[r2SCAN on r2SCAN+rVV10 geometries] free-standing (-111) slab of monoclinic (P21/c) HfO2 with 6 cation layers, bare, doped with 2 La for Hf and 1 O vacancy per 44 Å² cell, dopants in the outermost cation layer (remark: not checked against measurements): E_sol (from h-La2O3, releasing m-HfO2) = -0.517 eV per La, dopant-induced shift in the vacuum-level step ΔE_vac (dopant side minus far side) = -1.68 eV